DFT results

Task: estimate the HISS result for Ca<sub>2</sub>YTe<sub>3</sub> (No. 164).
Answer: calculated VBM–CBM gap 0.00 eV

Task: estimate the HSE12s result for Ti<sub>5</sub>Ru<sub>3</sub> (No. 123) (+2.4% biaxial strain in the (100) plane).
Answer: calculated VBM–CBM gap 0.00 eV

Q: What does HSE give for YBiO2Se (Cmcm) (+2.4% biaxial strain in the (100) plane)?
A: The effective mass of electrons is 0.59 mₑ.

Task: estimate the HISS result for HfZrTa6Ge4 (Amm2).
Answer: calculated VBM–CBM gap 0.00 eV

Task: estimate the r²SCAN+rVV10 result for NbPdTe<sub>4</sub> (No. 8).
Answer: ρ 7.453 g cm⁻³, average nearest-neighbor distance 2.705 Å, lattice constant a 13.99 Å, lattice parameter b 3.813 Å, unit cell dimension c 6.501 Å and lattice parameter β (conventional cell) 114.3 °

Q: What does r²SCAN give for Pb<sub>3</sub>HgTe<sub>4</sub> (No. 2) (P-1 order)?
A: The average volume per atom is 34.9 Å^3/atom.

Task: estimate the GGA-PBEsol result for tetragonal copper mercury tin telluride Cu2HgSnTe4 (I-4, tetragonal).
Answer: E<sub>f</sub> -0.13 eV per atom

Q: What does HSE06+D3 give for Zr<sub>4</sub>N<sub>4</sub>BrClI<sub>2</sub> (No. 5)?
A: The average volume per atom is 23.5 Å^3/atom.

Task: estimate the PBEsol+D3 result for Mg<sub>2</sub>SnSiN<sub>4</sub> (No. 82) (-4.5% biaxial strain in the (001) plane).
Answer: E<sub>strain</sub> 21.17 meV atom⁻¹ and mean in-plane normal stress in the tension-positive convention -6.693 GPa

Q: What does MEAM (force field) give for CrMn<sub>2</sub>Fe (No. 225) (remark: doubtful: the cell is unstable against strain in DFT)?
A: The K<sub>0</sub> is 157 GPa.

Q: What does LDA+U give for CrSeBr (No. 12) (spins up-up-down)?
A: The magnetic moment per atom is 0.33 μ_B/atom.

Q: What does GGA-PBEsol give for Rb<sub>2</sub>NaFeH<sub>6</sub> (No. 164)?
A: The E<sub>f</sub> is -0.16 eV per atom.

Q: What does PET-OMat-S (machine-learned potential) give for HfIrSn (No. 189)?
A: The average volume per atom is 19.3 Å^3/atom.

Q: What does GGA-PBEsol give for Ru<sub>3</sub>Zn<sub>2</sub>Sn (No. 164)?
A: The average volume per atom is 14.3 Å^3/atom.

Task: estimate the r²SCAN+SOC result for Sc<sub>2</sub>TaC<sub>2</sub> (No. 15).
Answer: DOS within ~0.2 eV of E<sub>F</sub> 0.356 states/eV per atom

Q: What does TM give for CaLaIrPt (No. 38)?
A: The E<sub>f</sub> is -0.57 eV per atom.